Simulation summary

r2SCAN+rVV10 predicts that TlGd4Al3Nb2O16 (P21/c) has an E_form of -3.34 eV per atom. r2SCAN predicts that AlO(OH) (C2/m) has an E_form of -2.45 eV per atom. Experiment gives AlO(OH) (boehmite, Cmcm) a formation enthalpy of -983.57 kJ/mol, or -2.5485 eV/atom (298 K). r2SCAN gives Lu7InCr12O48 (#5) a V/N of 13.3 Å^3/atom. r2SCAN+U predicts that the (210) surface plane of hashemite (barium chromate) (ISPIN = 1) has a γ_surf of 0.36 J m⁻². r2SCAN gives the (100) surface of Ga5O6 (C2/m) an E_vac − EF of 4.22 eV. r2SCAN predicts that Na11Nb4O16 (#12) has a V/N of 12.6 Å^3/atom. DD-RSH-CAM gives Ga(OH)2F (#2) (against: InP) a theoretical Eg (DD-RSH-CAM) of 8.51 eV. r2SCAN gives ScMoGa5Ge (#65) a theoretical E_gap of 0.00 eV. LDA against the same mixture relaxed again gives LaFe2Ge2 (I4/mmm) (compare: mixture) a ΔE_LDA vs. competing-phase mixture of -93 meV atom⁻¹. HSE06 predicts that HfMo6S14Cl12 (C2/m) has a theoretical direct gap Eg^dir of 2.92 eV. r2SCAN with the RPA's correction gives a neutral N vacancy in Li2MgZr2N4 (R-3m) a V_N formation energy (RPA-corrected) of 4.01 eV. r2SCAN predicts that LaCr4C4 (#87) has a shear modulus of 93 GPa and a modulus of elasticity of 238 GPa. r2SCAN gives alpha-bismuth stannate (#9) a V/N of 14.1 Å^3/atom. PBEsol gives SrLa16Au24Al7 (#8) a V/N of 23.5 Å^3/atom. a learned potential, on slabs that it relaxed and DFT didn't gives Y6Ti17O43 (F-43m) a ⟨γ⟩_Wulff (MLIP-relaxed slabs, not DFT-relaxed) of 0.98 J m⁻², a fractional contribution of the dominant facet family to the Wulff surface area, using MLFF-relaxed rather than DFT-relaxed slabs of 91 %, a flatness of the equilibrium crystal shape from slabs relaxed with a machine-learning potential rather than DFT of 1, an elongation of the equilibrium crystal shape from slabs relaxed with a machine-learned potential rather than DFT of 1 and a sphericity of the equilibrium crystal shape from slabs relaxed with a machine-learning potential rather than DFT of 0.92. r2SCAN predicts that the (111) surface of Li4WO5 (C2/c) has a γ_surf of 0.57 J m⁻².